DFT results

1. bare Rh(111), surface Rh atom (bonded to 9 Rh, and to C of the adsorbate; 0.1 Å above the adsorbate-free surface's top heavy atom) beside the adsorbed product of the step Me* → CH2* + H* (earlier: Me is adsorbed alone), coverage 1.01 per nm²: RPBE ΔSCF on r²SCAN+rVV10 geometries (remark: the product may have lower forms) Rh 3d5/2 binding energy (referenced to the Fermi level, calibrated to one measured line) 307.09 eV, ΔBE(Rh 3d5/2) vs. the substrate peak -0.13 eV